First-principles data

| compound | case | method | remark | thermodynamic charge transition level ε(+1/0) above the valence-band maximum of bixbyite In2O3 [eV] |
|---|---|---|---|---|
| O vacancy near the amorphous-Al2O3/bixbyite-In2O3(001) interface | layer: amorphous Al2O3, distance from interface 2: 5.1 Å, bonded atoms: 3 Al | r²SCAN | one site in one model; one charge is only metastable; the same calculation in HSE06 missed its lab check | 2.98 |